Computed values

Calculations on Al1 Ga1 N1 P1 [#156] with SevenNet-l3i5 (machine-learned potential) yield an elastic stiffness constant C44 of 26.75 GPa, a polycrystalline Poisson's ratio ν (Hill average) of 0.346, an empirically predicted hardness HV of 4.542 GPa, a longitudinal wave velocity of the polycrystalline aggregate of 5.794 km/s, a transverse wave speed cT in a polycrystalline solid of 2.810 km/s and a Debye temperature from elastic constants of 377.6 K. Calculations on ordered GaP0.5As0.5 [#160] with GFN1-xTB (tight binding) yield an elastic stiffness constant C44 of 29.91 GPa, a polycrystalline Poisson's ratio ν (Hill average) of 0.272, an empirically predicted hardness HV of 5.081 GPa, a longitudinal wave velocity of the polycrystalline aggregate of 4.944 km/s, a transverse wave speed cT in a polycrystalline solid of 2.769 km/s and a Debye temperature from elastic constants of 321.7 K. Measurements on TiN (Fm-3m) find a C44 of 163 GPa (cubic), a Poisson's ratio of 0.222 (ceramic, hot isostatically pressed at 180 MPa, about 99.3% dense, vibrating discs), a longitudinal speed of sound of 9.4 km/s (Brillouin scattering), a transverse speed of sound of 5.72 km/s (Brillouin scattering) and a Debye temperature of 636 K (B1, calorimetric, computed per mole of metal atoms only, low-temperature specific heat). Calculations on rock-salt titanium(III) nitride [#225] with DFT (LDA) yield an elastic stiffness constant C44 of 177.7 GPa, a polycrystalline Poisson's ratio ν (Hill average) of 0.232, a longitudinal wave velocity of the polycrystalline aggregate of 10.42 km/s, a transverse wave speed cT in a polycrystalline solid of 6.160 km/s and a Debye temperature from elastic constants of 971.6 K. Calculations on Ag1 Li3 [#225] with vdW-DF2 yield an elastic stiffness constant C44 of 24.54 GPa and a polycrystalline Poisson's ratio ν (Hill average) of 0.371. With SevenNet-0 (machine-learned potential), we obtain for ordered Ta0.5Nb0.5N [#156] an elastic stiffness constant C44 of 27.42 GPa, a polycrystalline Poisson's ratio ν (Hill average) of 0.393, a longitudinal wave velocity of the polycrystalline aggregate of 5.397 km/s, a transverse wave speed cT in a polycrystalline solid of 2.266 km/s and a Debye temperature from elastic constants of 321.8 K. With SevenNet-l3i5 (machine-learned potential), we obtain for Zr4TiO10 [R-3m] an elastic stiffness constant C44 of 127.7 GPa, a polycrystalline Poisson's ratio ν (Hill average) of 0.338, a longitudinal wave velocity of the polycrystalline aggregate of 7.777 km/s, a transverse wave speed cT in a polycrystalline solid of 3.850 km/s and a Debye temperature from elastic constants of 578.7 K. With SevenNet-0 (machine-learned potential), we obtain for Ge5 Si4 Ta1 [#119] an elastic stiffness constant C44 of 10.36 GPa. Measurements on Pd (Fm-3m) find a C44 of 71.7 GPa (fcc, 298 K). With DFT-PBEsol, we obtain for palladium [#225] an elastic stiffness constant C44 of 78.85 GPa. When Sr (fcc, Fm-3m) is measured, the Poisson's ratio is 0.28 (polycrystal, derived from measured elastic moduli). With DFT-PBE, we obtain for strontium [#229] an elastic stiffness constant C44 of 14.66 GPa and a polycrystalline Poisson's ratio ν (Hill average) of 0.279. With Stillinger-Weber (force field), we obtain for Cd3 S2 Te1 [#119] an elastic stiffness constant C44 of 36.02 GPa, a polycrystalline Poisson's ratio ν (Hill average) of 0.261, a longitudinal wave velocity of the polycrystalline aggregate of 4.199 km/s, a transverse wave speed cT in a polycrystalline solid of 2.388 km/s and a Debye temperature from elastic constants of 261.5 K. With PET-OMat-S (machine-learned potential), we obtain for Ge3 Hf3 N8 [#174] an elastic stiffness constant C44 of 27.55 GPa, a polycrystalline Poisson's ratio ν (Hill average) of 0.382, a longitudinal wave velocity of the polycrystalline aggregate of 5.229 km/s, a transverse wave speed cT in a polycrystalline solid of 2.286 km/s and a Debye temperature from elastic constants of 312.1 K. With MACE-MPA-0 (machine-learned potential), we obtain for Ba2 K1 O9 Ta3 [#164] an elastic stiffness constant C44 of 97.52 GPa, a polycrystalline Poisson's ratio ν (Hill average) of 0.283, a longitudinal wave velocity of the polycrystalline aggregate of 5.900 km/s, a transverse wave speed cT in a polycrystalline solid of 3.243 km/s and a Debye temperature from elastic constants of 448.8 K. With PET-OMAD-S (machine-learned potential), we obtain for ordered In0.125Al0.875 [#123] an elastic stiffness constant C44 of 29.71 GPa. With CHGNet 0.3.0 (machine-learned potential), we obtain for Ba1 Fe2 O6 Zr1 [#146] an elastic stiffness constant C44 of 19.21 GPa, a polycrystalline Poisson's ratio ν (Hill average) of 0.359, a longitudinal wave velocity of the polycrystalline aggregate of 5.283 km/s, a transverse wave speed cT in a polycrystalline solid of 2.476 km/s and a Debye temperature from elastic constants of 352.9 K. With PET-MAD-S 1.6 (machine-learned potential), we obtain for ordered Sn0.1Ge0.1Si0.8C [#160] an elastic stiffness constant C44 of 133.0 GPa. Calculations on ordered In0.5Ga0.5As0.5Sb0.5 [#156] with PET-OMAD-S (machine-learned potential) yield an elastic stiffness constant C44 of 21.01 GPa.